Relaxed structures from a DFT study of ZrCl4 adsorbed on a free monolayer of MoSe2

They can include metastable forms and reference structures, such as a clean host or a free molecule. Learned potentials proposed many of the starting structures, and made any amorphous part.

A slab (Cl4Mo16Se32Zr), relaxed in r2SCAN+rVV10 with the first atom held:
53
Lattice="13.2216 0 0 -6.6108 11.4502 0 0 0 24" pbc="T T F"
Se 1.653 0.954 5
Se 4.958 0.95 5.002
Se 8.265 0.95 5.002
Se 11.57 0.955 5
Se 0.001 3.817 5
Se 3.305 3.817 4.998
Se 6.612 3.817 4.996
Se 9.918 3.817 4.998
Se -1.648 6.681 5.003
Se 1.649 6.682 5.003
Se 4.958 6.68 4.997
Se 8.265 6.68 4.997
Se -3.301 9.545 5.003
Se 0.001 9.542 5.016
Se 3.303 9.545 5.003
Se 6.612 9.543 4.998
Mo 0.001 1.909 6.657
Mo 3.306 1.909 6.655
Mo 6.612 1.91 6.653
Mo 9.918 1.909 6.655
Mo -1.652 4.771 6.656
Mo 1.654 4.771 6.656
Mo 4.959 4.771 6.653
Mo 8.264 4.771 6.653
Mo -3.305 7.633 6.654
Mo 0.001 7.631 6.669
Mo 3.307 7.633 6.654
Mo 6.612 7.634 6.654
Mo -4.958 10.496 6.656
Mo -1.655 10.498 6.668
Mo 1.656 10.498 6.668
Mo 4.96 10.497 6.656
Se 1.654 0.954 8.314
Se 4.959 0.964 8.313
Se 8.264 0.964 8.313
Se 11.569 0.955 8.314
Se 0.001 3.817 8.314
Se 3.307 3.818 8.312
Se 6.612 3.818 8.31
Se 9.916 3.818 8.312
Se -1.66 6.675 8.314
Se 1.661 6.675 8.315
Se 4.96 6.679 8.31
Se 8.263 6.679 8.31
Se -3.312 9.538 8.314
Se 0.001 9.543 8.328
Se 3.314 9.538 8.314
Se 6.612 9.541 8.312
Cl -0.011 7.332 11.545
Cl -1.933 10.688 11.537
Cl 1.936 10.672 11.538
Zr -0.003 9.566 12.201
Cl -0.004 9.574 14.52

A slab (Cl4Mo16Se32Zr), relaxed in r2SCAN+rVV10 with the first atom held:
53
Lattice="13.2216 0 0 -6.6108 11.4502 0 0 0 24" pbc="T T F"
Se 1.653 0.954 5
Se 4.955 0.953 4.991
Se 8.264 0.951 4.986
Se 11.572 0.953 4.991
Se 0.002 3.814 4.991
Se 3.304 3.814 4.991
Se 6.611 3.816 4.983
Se 9.917 3.816 4.983
Se -1.65 6.68 4.986
Se 1.653 6.678 4.992
Se 4.956 6.68 4.986
Se 8.264 6.679 4.983
Se -3.307 9.544 4.99
Se -0.001 9.542 4.992
Se 3.306 9.542 4.992
Se 6.612 9.544 4.99
Mo 6.612 1.909 6.641
Mo 9.915 1.909 6.641
Mo -1.654 4.771 6.641
Mo 1.653 4.77 6.649
Mo 4.96 4.771 6.641
Mo 8.264 4.77 6.639
Mo -3.305 7.631 6.641
Mo 0 7.633 6.647
Mo 3.306 7.633 6.647
Mo 6.611 7.631 6.641
Mo -1.653 10.496 6.649
Mo 1.653 10.496 6.647
Mo 4.959 10.496 6.649
Mo -0.002 1.909 6.653
Mo 3.308 1.909 6.653
Mo -4.958 10.492 6.652
Se 1.653 0.954 8.311
Se 4.967 0.957 8.302
Se 8.264 0.956 8.3
Se 11.561 0.957 8.302
Se -0.007 3.822 8.302
Se 3.312 3.822 8.302
Se 6.613 3.817 8.297
Se 9.915 3.817 8.297
Se -1.655 6.678 8.3
Se 1.653 6.679 8.305
Se 4.961 6.678 8.3
Se 8.264 6.677 8.297
Se -3.304 9.533 8.302
Se 0 9.541 8.305
Se 3.306 9.541 8.305
Se 6.61 9.533 8.302
Cl 1.648 3.178 11.558
Cl -3.029 11.283 11.557
Cl 6.33 11.281 11.556
Zr 1.65 0.947 12.224
Cl 1.648 0.945 14.542

A slab (Cl4Mo16Se32Zr), relaxed in r2SCAN+rVV10 with the first atom held:
53
Lattice="13.2216 0 0 -6.6108 11.4502 0 0 0 24" pbc="T T F"
Se 1.653 0.954 5
Se 4.96 0.954 5.001
Se 8.264 0.953 5.004
Se 11.569 0.954 5
Se 0.001 3.818 5.002
Se 3.306 3.817 5.003
Se 6.612 3.816 5.004
Se 9.917 3.816 5.004
Se -1.65 6.678 5.002
Se 1.653 6.678 5.004
Se 4.958 6.677 5.002
Se 8.264 6.677 5.001
Se -3.304 9.541 5
Se 0.002 9.54 5.003
Se 3.305 9.54 5.002
Se 6.612 9.541 4.999
Mo 0.001 1.908 6.656
Mo 3.306 1.908 6.657
Mo 6.611 1.907 6.66
Mo 9.918 1.907 6.659
Mo -1.651 4.771 6.659
Mo 1.653 4.77 6.66
Mo 4.958 4.77 6.66
Mo 8.264 4.771 6.66
Mo -3.304 7.633 6.656
Mo 0.001 7.633 6.66
Mo 3.306 7.633 6.66
Mo 6.611 7.633 6.656
Mo -4.957 10.495 6.656
Mo -1.652 10.495 6.657
Mo 1.654 10.495 6.66
Mo 4.959 10.494 6.656
Se 1.653 0.953 8.313
Se 4.956 0.952 8.313
Se 8.266 0.953 8.316
Se 11.573 0.951 8.311
Se 0 3.814 8.316
Se 3.306 3.814 8.316
Se 6.611 3.816 8.316
Se 9.917 3.816 8.316
Se -1.653 6.679 8.316
Se 1.654 6.678 8.317
Se 4.96 6.679 8.316
Se 8.264 6.682 8.312
Se -3.305 9.541 8.313
Se 0 9.542 8.316
Se 3.308 9.542 8.316
Se 6.612 9.541 8.313
Cl 6.434 1.707 11.648
Cl 10.254 1.804 11.647
Cl 8.264 5.064 11.644
Zr 8.316 2.859 12.383
Cl 8.321 2.861 14.703
